Calculated properties

Q: What does HSE06 hybrid DFT give for Ta3Ba4NaO12 (Im-3m) (applied [110]–[001] shear of +4.5%) (remark: doubtful: the result may have an error that comes from the set-up or the analysis)?
A: The m_e* is 0.76 m_e.

Q: What does DFT-LDA give for Ni9Co2Fe (P4/mmm)?
A: The volume per atom is 10.1 Å^3/atom.

Task: estimate the r2SCANh result for PbN3Br (P2_1/m) (at the lattice parameters of PbN3Cl).
Answer: calculated smallest direct gap 3.867 eV and median optical excitation energy 6.317 eV

Task: estimate the DFT-LDA result for TiNi2Ga (P4/mmm) (+1.6% biaxial strain in the (001) plane, other dimensions held).
Answer: electronic density of states near the Fermi level (within about 0.2 eV) 0.839 states/eV per atom and average Fermi velocity 2.446 10⁵ m/s

Q: What does r2SCAN meta-GGA give for Pt9Cr2Ti (P4/mmm)?
A: The calculated energy gap is 0.00 eV.

Task: estimate the DFT-LDA result for WO3 (Pm-3m) (applied [110]–[001] shear of +3%).
Answer: total energy per atom referenced to zero strain 2.626 meV per atom and shearing stress 2.063 GPa

Task: estimate the r2SCAN meta-GGA result for Ru2FeCrTa2 (C2/m) (ε_[100] = +3%, uniaxial) (remark: doubtful).
Answer: electronic density of states near the Fermi level (within about 0.2 eV) 1.095 states/eV per atom, spin polarization around the Fermi energy -17.73 %, highest spin magnetic moment among all atomic sites 2.558 μB, total energy per atom referenced to zero strain 6.239 meV per atom and axial stress under uniaxial loading (tensile positive) 4.616 GPa

Task: estimate the rVV10 result for C14H12F12I2N2 (P-1) (external pressure of 2 GPa) (remark: doubtful).
Answer: orientationally averaged effective hole mass (harmonic average) 3.593 m_e

Task: estimate the PET-OMAD-S (machine-learned potential) result for Pb2Ta5C3 (R-3m).
Answer: elastic stiffness coefficient c44 56.19 GPa, polycrystalline Poisson's ratio ν (Hill average) 0.339, polycrystalline longitudinal sound velocity 4.149 km/s, transverse wave speed c_T in a polycrystalline solid 2.050 km/s and elastic Debye temperature θ_D 278.1 K

Task: estimate the r2SCAN meta-GGA result for Sn6S5 (C2/m) (ε_[001] = +1.6%, uniaxial).
Answer: electronic density of states near the Fermi level (within about 0.4 eV) 0.272 states/eV per atom, total energy per atom referenced to zero strain 0.668 meV per atom and axial stress under uniaxial loading (tensile positive) 0.482 GPa

Task: estimate the r2SCAN50 result for InSeCl (Pmmn) (at the lattice parameters of ScSeCl).
Answer: calculated smallest direct gap 3.999 eV and median optical excitation energy 9.129 eV

Task: estimate the r2SCAN meta-GGA result for TiMo2 (Fd-3m).
Answer: electronic density of states near the Fermi level (within about 0.2 eV) 0.528 states/eV per atom

Q: What does vdW-DF3-opt2 give for Cd2SrN2 (P-3m1)?
A: The volume per atom is 16.6 Å^3/atom.

Task: estimate the r2SCAN meta-GGA result for Zn6AgCuMg (Cm) ((010) plane strained biaxially by +1.5%, remaining dimensions unchanged).
Answer: average nearest-neighbor distance ⟨d_NN⟩ 2.681 Å, shortest bond length from Mg to its first coordination sphere 2.759 Å and maximum distance from Mg to its first-shell neighbors 2.908 Å

Q: What does PET-OMAD-S (machine-learned potential) give for PdCu2Sn4 (C2/m)?
A: The formation energy from the elements is -0.20 eV per atom.

Task: estimate the AM05 result for B5P2AsSb2 (P1) (P1-type order, 56% pairs of dissimilar atoms) (remark: doubtful: it includes the strain energy of another functional's geometry).
Answer: formation energy from the elements 0.03 eV per atom

Task: estimate the LDA+U result for MnBaCO3F2 (P6_3/m) ((0001)-layered antiferromagnetic order) (remark: doubtful: it includes the strain energy of another functional's geometry).
Answer: total energy relative to the ferromagnetically initialized calculation -0.18 meV per Mn atom

Q: What does HSE06 hybrid DFT give for Pb4GeSe2Te3 (I4mm) (at the lattice parameters of Pb4SnSe2Te3)?
A: The calculated energy gap is 1.13 eV.

Q: What does PBEsol+DMFT give for SnNiPd2 (P4/mmm)?
A: The max. long-lived d moment (PM state) is 0.189 μB, the largest instantaneous d-shell magnetic moment is 0.990 μB and the ratio of the quasiparticle effective mass to the band mass is 1.789.

Q: What does r2SCAN meta-GGA give for UTlF6 (R-3) (remark: doubtful)?
A: The elastic stiffness coefficient c44 is 4.48 GPa, the polycrystalline Poisson's ratio ν (Hill average) is 0.298, the polycrystalline longitudinal sound velocity is 2.147 km/s, the transverse wave speed c_T in a polycrystalline solid is 1.152 km/s and the elastic Debye temperature θ_D is 148.4 K.

Q: What does r2SCAN meta-GGA give for Ir6MoMn (P-6m2) (uud state)?
A: The highest spin magnetic moment among all atomic sites is 3.670 μB.

Q: What does r2SCAN meta-GGA give for Pt6WMoGe8 (R3)?
A: The volume per atom is 15.7 Å^3/atom.

Task: estimate the r2SCAN meta-GGA result for TaNb2VN4 (Pmm2).
Answer: cell parameter a 2.909 Å, length of lattice vector b 5.654 Å, c-axis lattice parameter 5.020 Å, crystallographic density D_x 9.525 g cm⁻³, average nearest-neighbor distance ⟨d_NN⟩ 2.172 Å and shortest bond length from V to its first coordination sphere 2.151 Å

Q: What does r2SCAN meta-GGA give for C7Si (P-4m2)?
A: The formation energy from the elements is 0.30 eV per atom.

Task: estimate the DFT (PBEsol) result for GaMgSiN3 (Cc) ((001) plane strained biaxially by -1%).
Answer: total energy per atom referenced to zero strain 2.806 meV per atom and average in-plane stress (tensile positive) -4.126 GPa

Task: estimate the PET-OMat-S (machine-learned potential) result for Ga2CoTi (Cmcm).
Answer: min. optical phonon freq. at Γ (imag. as negative) 88.44 1/cm

Q: What does rigid-ion Morse (force field) give for SnCr2NiO6 (R3)?
A: The volume per atom is 10.5 Å^3/atom.

Q: What does PET-MAD-S 1.6+D3(BJ) (machine-learned potential) give for PoSbBr (P3m1)?
A: The formation energy from the elements is -0.44 eV per atom.

Task: estimate the SevenNet-l3i5 (machine-learned potential) result for MoMnIrGe (F-43m) (+1% uniaxial strain along [001]).
Answer: total energy per atom referenced to zero strain 0.082 meV per atom and axial stress under uniaxial loading (tensile positive) 0.164 GPa

Task: estimate the PET-OMat-S (machine-learned potential) result for SrCu3 (R-3m).
Answer: min. optical phonon freq. at Γ (imag. as negative) 67.18 1/cm

Task: estimate the DFT (PBEsol) result for M'-type TaLuO4.
Answer: calculated energy gap 3.98 eV

Task: estimate the PET-OMat-S (machine-learned potential) result for Ni12CoFe3 (P4/mmm).
Answer: bulk modulus K 166 GPa